According to HISS, Pb_Si (site 5 of 7) in Sn₄Ge₅Si₇ [P3m1, No. 156] (1 out of 21) has a calculated E_gap (HOMO-LUMO) of 0.033 eV.
At the PBEsol level, neutral V_Sb (site 2 of 5) in In₅AlPSb₅ [P1, No. 1] (36-atom supercell) shows a calculated E_gap (HOMO-LUMO) of 0.000 eV.
At the BEEF-vdW level, neutral In_P (next to 1 P) in InGaP₂ [R3̄m, No. 166] (32-atom supercell) shows a calculated E_gap (HOMO-LUMO) of 0.000 eV.
According to r²SCAN, a neutral B-on-P antisite (site 5 of 5) in AlB5P5As [Pm] (24-atom cell) has a calculated E_gap (HOMO-LUMO) of 0.000 eV.
At the WC level, InGa3P2Sb2 [P-4m2] shows a calculated E_gap (HOMO-LUMO) of 0.042 eV.
According to HSE06, neutral V_N (next to 4 Al and 2 Sc) in Sc₂InAl₂N₅ [Imm2, No. 44] (50-atom supercell) has a calculated E_gap (HOMO-LUMO) of 0.000 eV.
According to HSEsol, Ga_Si (site 1 of 2) in keatite (silica) [P4₃2₁2, No. 96] (1 out of 12) (remark: doubtful) has a calculated E_gap (HOMO-LUMO) of 0.193 eV.
According to OFR2, Mo_Nb in NbAs₂ (niobium diarsenide) [C2/m, No. 12] (1 out of 16) has a calculated E_gap (HOMO-LUMO) of 0.000 eV.
According to HSE06, Pd_In in WZ indium arsenide (25% Pd substitution) has a calculated E_gap (HOMO-LUMO) of 0.000 eV.
At the GW (G0W0 from r2SCAN) level, Cl_Se (3-fold site) in Cs₂BaCd₂Se₄ [C2/m, No. 12] (1 out of 12) shows a calculated E_gap (HOMO-LUMO) of 1.020 eV.
At the PBEsol+U level, Cd_V in scheelite-type scandium vanadate [I4₁/a, No. 88] (1 out of 4) shows a calculated E_gap (HOMO-LUMO) of 0.763 eV.
According to HSE06, As substituting for Cu in delafossite LaCuO2 [R-3m] (1 in 8) has a calculated E_gap (HOMO-LUMO) of 1.553 eV and a total magnetization of the cell of 2 μ_B.
According to HISS, Fe_Ni in Ni₂Mn₃O₈ [C2/m, No. 12] (1 out of 8) has a calculated E_gap (HOMO-LUMO) of 2.332 eV, a total magnetization of the cell of 18 μ_B and a max. atomic spin moment ms of 3.538 μ_B.
According to revPBE0, Sn substituting for Cu in AgCu2PS4 [Pmn21] (1 in 8) has a calculated E_gap (HOMO-LUMO) of 1.458 eV, a total magnetization of the cell of 1 μ_B and a max. atomic spin moment ms of 0.223 μ_B.
According to vdW-DF-C09, Mn substituting for Ti (3-fold site) in Ti4AlN3 [P63/mmc] (12.5% Mn) (remark: doubtful: the moment doesn't fit the electron count, so bands are partly filled on this k-mesh) has a calculated E_gap (HOMO-LUMO) of 0.000 eV.
At the HSE06 level, In_Sn in Pb₃SnSe₂Te₂ [P4mm, No. 99] (1 out of 4) shows a calculated E_gap (HOMO-LUMO) of 0.000 eV.
At the HSE06+D3(BJ) level, Ge_S (site 2 of 3) in ZrS₃ (zirconium trisulfide) [P2₁/m, No. 11] (1 out of 24) shows a calculated E_gap (HOMO-LUMO) of 0.000 eV.
According to MGGAC, Ta_Hg in HgO (mercury(II) oxide) [P3₂21, No. 154] (16.7% Ta substitution) has a calculated E_gap (HOMO-LUMO) of 0.000 eV.
According to rVV10, TiGeTe4 [Cmc21] has a calculated E_gap (HOMO-LUMO) of 0.129 eV.
According to HSE06+D3(BJ), Ir_Ni in O1-nickel dioxide (1 out of 9) has a calculated E_gap (HOMO-LUMO) of 1.020 eV, a total magnetization of the cell of 1 μ_B and a max. atomic spin moment ms of 0.714 μ_B.
At the SG4 level, Pb substituting for Al (site 3 of 3) in Ga3Al3As4Sb2 [P3m1] (1 in 12) shows a calculated E_gap (HOMO-LUMO) of 0.000 eV.
At the HSE06 level, neutral V_In (site 3 of 5) in In₅GaP₄Sb₂ [P3m1, No. 156] (36-atom supercell) shows a calculated E_gap (HOMO-LUMO) of 0.000 eV.
According to rVV10, Pb_Sn (site 2 of 4) in HfSn₄S₂Se₈ [P3m1, No. 156] (1 out of 12) has a calculated E_gap (HOMO-LUMO) of 0.184 eV.
According to HSE06, In₄AsSb₃ [Pm, No. 6] has a calculated E_gap (HOMO-LUMO) of 0.000 eV.